DFT results

ordered Sc0.875Ga0.125N in #12, neutral scandium vacancy defect (v_Sc) (site 4 of 4), 32-atom cell by HLE16 (remark: doubtful: the moment doesn't fit the electron count, so bands are partly filled on this k-mesh) → net spin moment of the cell 2.844 μB, largest spin moment on one atom 0.391 μB